Simulation summary

r2SCAN-D4//ωB97X-D3(BJ) gives the gas-phase dissociative ionization e⁻ + IrMe(CO)4 → Ir(CO)4⁺ + CH3 + 2 e⁻ (remark: not checked against measurements) a 0 K thermochemical limit for the reaction of 9.28 eV. r2SCAN+rVV10 gives the (100) surface of anatase (I41/amd) TiO2 (with water at a chemical potential of -1.0 eV from a free molecule's energy at 0 K, lowest termination found) (remark: not checked against measurements) a water coverage of 5.6 H2O per nm².